With HSE06 hybrid DFT, we obtain for RaN2O6 [P-1] a calculated least direct gap of 5.15 eV.
With r2SCAN meta-GGA, we obtain for Sn4Ga5Ti15 [Ima2] (remark: the magnetic order is undecided) a largest atomic moment of 0.72 μB, a magnetisation of 0.00 T, a size of the spin polarisation at Fermi level of 0.00 % and a lead of parallel spins over the best other order of -4 meV per magnetic atom.